{"formula": "Sr2AgAu3In4", "sg": "P-4m2", "xc": "r2SCAN", "L* (CIELAB colour)": 87, "a* value": -3, "b*": 10, "C* value in CIELAB color space": 11}
{"formula": "Ca5Al9", "sg": "R-3m", "xc": "r2SCAN", "absorption cross section per unit volume of a small sphere in water from 400 to 700 nm [μm²/μm³]": 14, "absorption cross section per unit volume of a small sphere in water from 700 to 1350 nm [μm²/μm³]": 5.6}
{"formula": "Tl2PuSe3", "sg": "C2/m", "xc": "r2SCAN+rVV10", "net spin moment [μ_B/atom]": 0.00}
{"formula": "lead metavanadate (PbV2O6)", "sg": "C2/m", "xc": "r2SCAN+rVV10", "Bader volume averaged over Pb sites [Å^3]": 20.3, "Bader volume averaged over V sites [Å^3]": 7.1, "Bader volume averaged over O sites [Å^3]": 14.7}